Simulation summary

Compound & Symmetry & System & Theory & Remark & Result \\
\hline
zinc-blende BAs & - & H–Be complex (H_i–Be_B), in its lowest form at each charge & DD-r2SCAN & not checked against measurements & Ω_rel at q = 0 9.6 Å3; (dE_f/dε_∥)_min over orientations, (001) biaxial strain, tension positive, q = 0 -139 meV/%; upper bound over defect orientations of the formation energy change per unit tensile biaxial strain in the (001) plane, defect charge 0 -124 meV/%; strain derivative of the defect formation energy for uniaxial stress along [110] (tensile strain positive), charge state 0, minimum over defect orientations -74 meV/%; highest slope of formation energy vs. tensile strain among defect orientations, uniaxial stress along [110], charge 0 -49 meV/% \\
orthorhombic Si2N2O & Cmc21 & Sc dopant on a Si site (Sc_Si), in its lowest form at each charge & DD-r2SCAN & not checked against measurements & Ω_rel at q = 0 12.1 Å3 \\
monoclinic ZrO2 & P21/c & Sc–F complex (Sc_Zr–F_O), in its lowest form at each charge & HSEsol & not checked against measurements & V_rel (q = +1, EF = VBM) -1.0 Å3; ΔV_rel (q = +1, EF = EC) 0.1 Å3 \\
orthorhombic HfO2 & Pca21 & vacancy–La complex (V_O–La_Hf), in its lowest form at each charge & HSE & not checked against measurements & V_rel (q = +1, EF = VBM) 8.7 Å3; ΔV_rel (q = +1, EF = EC) 10.1 Å3; linear strain dependence of the formation energy under in-plane biaxial tension on (001), defect charge +1, Fermi level pinned at the valence band edge -124 meV/%; dE_f/dε (uniaxial stress ∥ [100], tensile ε > 0, q = +1, EF = E_VBM) -77 meV/% \\
rutile SnO2 & - & Au dopant on a Sn site (Au_Sn), in its lowest form at each charge & DD-r2SCAN & not checked against measurements & V_rel (q = +1, EF = VBM) -3.6 Å3; ΔV_rel (q = +1, EF = EC) 5.0 Å3; linear strain dependence of the formation energy under in-plane biaxial tension on (001), defect charge +1, Fermi level pinned at the valence band edge 84 meV/%; dE_f/dε (uniaxial stress ∥ [100], tensile ε > 0, q = +1, EF = E_VBM) 17 meV/% \\
4H-SiC & P63mc & vacancy–B complex (V_Si–B_Si), in its lowest form at each charge & HSE & the spin is unsure; the pair may not be bound; not checked against measurements & V_rel (q = -3, EF = VBM) -1.8 Å3; ΔV_rel (q = -3, EF = EC) -2.9 Å3; linear strain dependence of the formation energy under in-plane biaxial tension on (001), defect charge -3, Fermi level pinned at the valence band edge 160 meV/%; strain derivative of the defect formation energy for uniaxial stress along [100] (tensile strain positive), charge state -3, EF at the VBM, minimum over defect orientations 33 meV/%; max ∂E_form/∂ε for [100] uniaxial stress, tension positive, maximum taken over orientations, charge state q = -3, εF = VBM 89 meV/% \\
tetragonal Ti2N & P42/mnm & Br interstitial defect (Br_i), most stable site, Br next to 8 Ti and 4 N & r²SCAN & rough, from a coarse k-mesh & defect relaxation volume 15.1 Å3 \\
cubic InP & F-43m & Pt dopant on an In site (Pt_In), in its lowest form at each charge & r²SCAN & the spin is unsure & V_rel (q = +1, EF = VBM) -13.0 Å3; ΔV_rel (q = +1, EF = EC) 0.7 Å3; lower bound over defect orientations of the formation energy change per unit tensile biaxial strain in the (001) plane, charge +1, Fermi level at VBM -12 meV/%; biaxial strain coefficient of the defect formation energy ((001) plane, tensile positive), highest value over all orientations, charge state +1, Fermi energy at the valence-band edge 82 meV/%; strain derivative of the defect formation energy for uniaxial stress along [110] (tensile strain positive), charge state +1, EF at the VBM, minimum over defect orientations -6 meV/%; max ∂E_form/∂ε for [110] uniaxial stress, tension positive, maximum taken over orientations, charge state q = +1, εF = VBM 40 meV/% \\
alpha-Al2O3 & - & N–Ca complex (N_O–Ca_Al), in its lowest form at each charge & DD-r2SCAN & the pair may not be bound; not checked against measurements & V_rel (q = -2, EF = VBM) 16.8 Å3; ΔV_rel (q = -2, EF = EC) 0.8 Å3; linear strain dependence of the formation energy under in-plane biaxial tension on (001), defect charge -2, Fermi level pinned at the valence band edge -718 meV/%; strain derivative of the defect formation energy for uniaxial stress along [100] (tensile strain positive), charge state -2, EF at the VBM, minimum over defect orientations -256 meV/%; max ∂E_form/∂ε for [100] uniaxial stress, tension positive, maximum taken over orientations, charge state q = -2, εF = VBM -250 meV/% \\
bixbyite In2O3 & Ia-3 & N on O's site next to Si on In's site, in its lowest form at each charge & DD-r2SCAN & not checked against measurements & V_rel (q = +4, EF = VBM) 9.3 Å3; ΔV_rel (q = +4, EF = EC) 32.1 Å3; lower bound over defect orientations of the formation energy change per unit tensile biaxial strain in the (001) plane, charge +4, Fermi level at VBM -232 meV/%; biaxial strain coefficient of the defect formation energy ((001) plane, tensile positive), highest value over all orientations, charge state +4, Fermi energy at the valence-band edge 39 meV/%; strain derivative of the defect formation energy for uniaxial stress along [110] (tensile strain positive), charge state +4, EF at the VBM, minimum over defect orientations -101 meV/%; max ∂E_form/∂ε for [110] uniaxial stress, tension positive, maximum taken over orientations, charge state q = +4, εF = VBM 17 meV/% \\
cubic OsAl & Pm-3m & P interstitial migration, at the highest saddle for diffusion in three dimensions, P next to 3 Al and 6 Os, host Al displaced off the lattice sites & r²SCAN & rough, from a coarse k-mesh & defect relaxation volume 19.5 Å3 \\
rutile GeO2 & P42/mnm & Hg dopant on a Ge site (Hg_Ge), in its lowest form at each charge & r²SCAN & not checked against measurements & V_rel (q = -2, EF = VBM) 19.6 Å3; ΔV_rel (q = -2, EF = EC) 3.1 Å3; linear strain dependence of the formation energy under in-plane biaxial tension on (001), defect charge -2, Fermi level pinned at the valence band edge -332 meV/%; dE_f/dε (uniaxial stress ∥ [100], tensile ε > 0, q = -2, EF = E_VBM) -88 meV/% \\